Simulation summary

Q: What does r2SCAN ΔSCF on r2SCAN+rVV10 geometries give for a surface O atom (bonded to Hf, and to Hf of the adsorbate; accepting an H bond from O; 0.1 Å above the adsorbate-free surface's top heavy atom) beside the adsorbed product of the step O-Hf(MeCp)2(OMe)* + H2O → O-Hf(MeCp)2(OH)* + MeOH (earlier: Hf(MeCp)2Me(OMe) binds at O-H and loses Me as CH4) on HfO2(-111) (monoclinic, hydroxylated, 2.3 terminal OH nm⁻² + 2.3 bridging OH nm⁻²) (coverage 0.76 per nm²) (remark: its lab check passed, but had no case like this; the product may have lower forms)?
A: The core-level O 1s binding energy (from the vacuum level of the adsorbate-free surface, calibrated to one measured line) is 534.70 eV, the core-level O 1s binding-energy shift (relative to the substrate's own line) is -0.51 eV, the initial-state part of the O 1s shift (relative to the substrate's own line) is -0.46 eV and the final-state (screening) part of the O 1s shift (relative to the substrate's own line) is -0.05 eV.

Task: estimate the HSE06 ΔSCF on r2SCAN+rVV10 geometries result for an O atom (in a molecule with no bond to the surface; bonded to C; accepting an H bond from O) of intact adsorbed acetic acid on α-cristobalite SiO2(101) with 2.4 OSiMe3 and 2.4 OH per nm² (coverage 0.61 per nm²) (remark: its lab check passed, but had no case like this; one of several forms of this termination; at best metastable, as a reacted form is lower).
Answer: core-level O 1s binding energy (from the vacuum level of the adsorbate-free surface, calibrated to one measured line) 537.11 eV and core-level O 1s binding-energy shift (relative to the substrate's own line) -0.12 eV

Task: estimate the PBEsol ΔSCF on r2SCAN+rVV10 geometries result for an O atom (in C5HF6O2; bonded to C, and to Al of the surface; one of 2 alike) of reacted hexafluoroacetylacetone (enol) (split into C5HF6O2 (on Al) and H (on O)) on Al2O3(0001) (α phase, clean surface) (coverage 0.73 per nm²) (remark: its lab check passed, but had no case like this; other products may be lower; less sure, as electrons probably drifted into a level that the hole pulls down).
Answer: core-level O 1s binding energy (from the vacuum level of the adsorbate-free surface, calibrated to one measured line) 538.46 eV and core-level O 1s binding-energy shift (relative to the substrate's own line) 3.00 eV

Task: estimate the r2SCAN ΔSCF on r2SCAN+rVV10 geometries result for a surface O atom (bonded to Zn, and to W of the adsorbate; 0.3 Å below the adsorbate-free surface's top heavy atom) beside intact adsorbed WF6 on amorphous InGaZnO4 surface at a coverage of 6.9 OH per nm² (coverage 0.86 per nm²) (remark: its lab check passed, but had no case like this; one small patch, and a learned potential made the glass; the surface is metastable, as it has a lower form; a bond of the surface opens).
Answer: core-level O 1s binding energy (from the vacuum level of the adsorbate-free surface, calibrated to one measured line) 536.27 eV, core-level O 1s binding-energy shift (relative to the substrate's own line) 1.72 eV, initial-state part of the O 1s shift (relative to the substrate's own line) 1.31 eV and final-state (screening) part of the O 1s shift (relative to the substrate's own line) 0.41 eV